Computed values

CrTiAsO6 (space group P-31c), at 300 K | r²SCAN+U | frequency below which phonons contribute 50% of κL in 100 nm grains: 120 cm-1 | frequency below which phonons contribute 90% of κL in 100 nm grains: 283 cm-1
Sc2Se2S (space group C2/m), at 600 K | r²SCAN | frequency below which phonons contribute 50% of κL in 100 nm grains: 64 cm-1 | frequency below which phonons contribute 90% of κL in 100 nm grains: 167 cm-1
La2PdO4 (space group P4/ncc), temp. 600 K | r²SCAN | frequency below which phonons contribute 50% of κL in 100 nm grains: 58 cm-1 | frequency below which phonons contribute 90% of κL in 100 nm grains: 173 cm-1
Nd2Fe2O3Se2 (space group I4/mmm), temp. 600 K | r²SCAN | frequency below which phonons contribute 50% of κL in 100 nm grains: 92 cm-1 | frequency below which phonons contribute 90% of κL in 100 nm grains: 411 cm-1